Within r2SCAN, an O atom (bonded to 2 Ga and 2 Zn; 3.33 Å from the defect) at an O vacancy holding one H (charge -1; as H on metal; the missing O was bonded to 1 In and 2 Ga; nearest metals Ga at 1.6 Å, In at 1.6 Å, Ga at 2.2 Å, In at 3.1 Å and Ga at 3.6 Å) in amorphous InGaZnO4 (cooled at 3 K/ps) (remark: not checked against measurements; a learned potential made the glass; metals trap two of the electrons, and in HSE06 such forms are almost never as stable as charge +1; without the cell's charged background, about 0.2 eV higher per unit of positive charge; with the core hole its sign may differ) is found to have an initial-state O 1s binding-energy shift (relative to its element's mean in the defect-free film) of 0.49 eV and an initial-state O 1s binding-energy shift (relative to the same atom without the defect) of -0.34 eV.

Within r2SCAN+rVV10, Er-doped rocksalt AlN with 33.3% of the cation sites substituted (stress-free, one quasi-random Al32Er16N48 cell) is found to have an effective coordination number of Al of 4.8, a mean bond length of Al of 2.018 Å, an effective coordination number of Er of 5.5, a mean bond length of Er of 2.307 Å, an effective coordination number of N of 4.5 and a mean bond length of N of 2.079 Å.

the aqueous half-reaction [Ir(OH)2(H2O)4]²⁺ + H⁺ + e⁻ ⇌ [Ir(OH)(H2O)5]²⁺ was studied in ωB97M-V/C-PCM//B3LYP-D4 with no outer waters (remark: the same calculation in ωB97M-V/SMD missed its lab check), where its standard reduction potential vs SHE equals 1.47 V.

B in an interstitial position in hexagonal MoTe2 was studied in HSE06 (remark: a lower state may be missing; a charge may not be stable; this method missed its lab check on levels), where its zero phonon line (electron capture at charge +1) equals 0.66 eV, its relaxation energy (electron capture at charge +1) equals 0.22 eV, its mean phonon energy (electron capture at charge +1) equals 24 meV, its lower bound on the Huang Rhys factor (electron capture at charge +1) equals 9.1, its classical barrier to nonradiative capture (electron capture at charge +1) equals 0.22 eV and its emission peak if radiative (electron capture at charge +1) equals 0.44 eV.

CF on α-quartz SiO2(0001) with 9.7 geminal silanols per nm² (coverage 0.70 per nm², intact) was studied in HSE06-D3//r2SCAN+rVV10 (remark: the same calculation in r2SCAN+rVV10 missed its lab check; at best metastable, as a reacted form is lower in r2SCAN+rVV10), where its adsorption energy (negative if bound) equals -0.36 eV.

An Al dopant on an In site in bixbyite In2O3 (S6-symmetric In site, charge +2, no free-carrier scattering, 1e20 defects/cm³, 300 K, relaxation-time approximation) was studied in PBEsol (partly with r2SCAN force constants) + T-matrix and Boltzmann transport (remark: the same calculation in r2SCAN missed its lab check on dopants that give free carriers; the defect's scattering is probably a little low; rough, as an atom is too loosely held to be harmonic), where its phonon frequency (below which 50% of the heat is carried) equals 1.2 THz and its phonon mean free path (below which 50% of the heat is carried) equals 170 nm.

B2(ads) → 2 B(ads) on mixed-terminated (Al/Sc) Al3Sc(111) was studied in harmonic transition-state theory on RPBE//rev-vdW-DF2 (remark: the surface itself rearranges; an adsorbed atom has sunk below the surface; the saddle has no imaginary mode on a rigid slab), where its log10 of the forward rate constant in s⁻¹ (200 °C) equals -16.3, its log10 of the forward rate constant in s⁻¹ (300 °C) equals -11.1, its log10 of the forward rate constant in s⁻¹ (400 °C) equals -7.5 and its log10 of the backward rate constant in s⁻¹ (300 °C, per site at unit coverages) equals -3.5.

Within scalar-relativistic ωB97M-V, an isolated system of one neutral oxygen atom and one neutral potassium atom (lowest electronic state found, relative to the separate atoms) (remark: not checked against measurements) is found to have an interaction energy (1.4 Å apart) of 3.014 eV, an interaction energy (1.5 Å apart) of 1.110 eV, an interaction energy (1.6 Å apart) of -0.336 eV and an interaction energy (1.8 Å apart) of -2.114 eV.